compound & symmetry & case & theory & work function [eV] & measured \\
\hline
TbAl4 & Imma & (011) surface, ending in half a plane of Al over Al and Al & DFT-r2SCAN & 4.33 & - \\
La-Pd-Ga compound La2PdGa7 & P4mm, tetragonal & (1 1 2) surface, top layer PdGa, then La2Ga4 & DFT-r2SCAN & 3.94 & - \\
Sb17S27(-1 1 2) surface & P1, triclinic & top layer 2 S (out of 3 S), then S & r2SCAN+rVV10 & 5.37 & - \\
Ni3Pt & I4/mmm & (101) surface, ending in Ni over Pt & DFT-r2SCAN & 4.66 & - \\
Tb-Rh-In compound TbRhIn5 & P4/mmm, tetragonal & (0 0 1) surface, top layer 2 In, then Rh & DFT-r2SCAN & 4.10 & - \\
Sr2FeMoO6 & Fm-3m & (100) surface, ending in Sr2O2 over FeMoO4 & DFT-r2SCAN & 1.94 & - \\
Ti2Co2Ir2GaAl & P-4m2 & (100) surface, ending in TiCoIrAl over TiCoIrGa & DFT-r2SCAN & 4.57 & - \\
Y2FeCoGe2C(1 0 0) surface & Cm, monoclinic & top layer Ge, then Co & DFT-r2SCAN & 4.70 & - \\
Ge2AsTe4(1 0 0) surface & C2/m, monoclinic & top layer a half-occupied layer of As, then 2 Te & r2SCAN+rVV10 & 4.76 & - \\
Sr-Pd-Au compound Sr6Pd2Au & P-31m, trigonal & (0001) surface, top layer 3 Sr, then 2 Pd & DFT-r2SCAN & 2.65 & - \\
tantalum iron phosphide Ta4FeP & P4/mcc, tetragonal & (0 0 1) surface, top layer 4 Ta, then FeP & DFT-r2SCAN & 4.41 & - \\
Tm-Be compound TmBe13 & Fm-3c, cubic & (1 1 1) surface, top layer 3 Be, then Tm & DFT-r2SCAN & 4.42 & - \\
In-Bi compound In6Bi & R-3, rhombohedral & (10-10) surface, top layer In, then In and In & DFT-r2SCAN & 3.97 & - \\
CaPtSi & P213 & (110) surface, ending in CaPtSi over PtSi & DFT-r2SCAN & 3.66 & - \\
Sc-Ti-Fe compound ScTiFe4 & F-43m, cubic & (1 0 0) surface, top layer Sc, then 2 Fe & DFT-r2SCAN & 3.17 & - \\
Y-Mg-Ag-Au compound Y3Mg3AgAu2 & P-62m, hexagonal & (10-10) surface, top layer Mg, then Au & DFT-r2SCAN & 3.60 & - \\
Y2MgFeC & P4/mmm & (001) surface, ending in Y2C over MgFe & DFT-r2SCAN & 2.89 & - \\
Mo2C & Pbcn & (010) surface, ending in Mo2C over Mo2C & DFT-r2SCAN & 4.11 & Mo2C (phase not stated): work function 4.74 eV \\
iron tetraboride (FeB4) & Pnnm, orthorhombic & (1 0 0) surface, top layer B, then 2 B & DFT-r2SCAN & 6.09 & - \\
LiFe6Ge4 & R-3m & (10-11) surface, ending in FeGe over Ge & DFT-r2SCAN & 4.58 & - \\
Sr-Zn-In compound Sr4ZnIn3 & P4/mmm, tetragonal & (1 1 0) surface, top layer Sr4ZnIn3, then Sr4ZnIn3 & DFT-r2SCAN & 3.02 & - \\
Y-Mg-Pd-Ga compound Y3Mg3PdGa2 & P-62m, hexagonal & (10-10) surface, top layer Y, then Ga & DFT-r2SCAN & 3.16 & - \\
Sc3SbSe2(1 0 -1) surface & C2/c, monoclinic & top layer Sc3SbSe2, then Sc3SbSe2 & DFT-r2SCAN & 3.39 & - \\
orthorhombic ruthenium ditelluride(0 1 0) surface & - & top layer Te, then Ru & DFT-r2SCAN & 4.68 & - \\
palladium arsenide Pd2As & Cmc21, orthorhombic & (1 0 0) surface, top layer Pd2As, then Pd2As & DFT-r2SCAN & 4.76 & - \\
Zn2SnGeN4(1 0 1) surface & I-4, tetragonal & top layer a half-occupied layer of Zn, then N and Zn & DFT-r2SCAN & 5.50 & - \\
Ti-Rh-In compound Ti3Rh2In3 & P-62m, hexagonal & (0001) surface, top layer Rh2In3, then 3 Ti & DFT-r2SCAN & 4.25 & - \\
L12 MnPt3(1 1 0) surface & - & top layer 2 Pt, then MnPt & DFT-r2SCAN & 4.96 & - \\
L12 Fe3Ga & Pm-3m & (111) surface, ending in Fe3Ga over Fe3Ga & DFT-r2SCAN & 4.74 & - \\
La-Mg-Ir compound La4MgIr & F-43m, cubic & (1 1 0) surface, top layer La6Mg2Ir2, then Mg & DFT-r2SCAN & 2.70 & - \\
yttrium hafnium nitride Y2Hf2N3 & C2/m, monoclinic & (3 1 -1) surface, top layer Hf, then Y2N3 & DFT-r2SCAN & 3.03 & - \\
barium scandium bismuth sulfide BaSc2Bi2S & P4/mmm, tetragonal & (1 0 1) surface, top layer Bi, then BaSc & r2SCAN+rVV10 & 3.65 & - \\